formula	symmetry	case	method	remark	ΔE relative to Pm-3m [meV per atom]
rhombohedral Sb	-	initially R-3m	PBEsol+D3(BJ)	doubtful: it includes the strain energy of another functional's geometry	2.74
cubic O$_3$PbTi	-	relaxed from Pmmm	r²SCAN	doubtful: it includes the strain energy of another functional's geometry	-0.01
HfO$_3$Pb	P4mm	-	r²SCAN	-	-30.85
rhombohedral NaNbO$_3$	R3c	-	MACE-MPA-0 (machine-learned potential)	-	-30.70
AlLaO$_3$	Imma	-	PBEsol	-	-5.41
AlO$_3$Y	R-3c	-	PBE	doubtful: it includes the strain energy of another functional's geometry	-103.3